Simulation summary

| formula | space group | case | method | remark | activation energy for V-vacancy-mediated diffusion at equilibrium under V-rich conditions, referenced to the most stable site [eV] | equilibrium activation energy for diffusion by the V vacancy mechanism, relative to its most stable site (N-rich limit) [eV] |
|---|---|---|---|---|---|---|
| N1 V2 | P-31m | Mn solute, chemical-potential range limited by precipitation of the pure elements or by vacancies forming spontaneously, without other compounds as competing phases | RPBE on r2SCAN geometries | the same calculation in r2SCAN missed its lab check | 4.53 | 3.25 |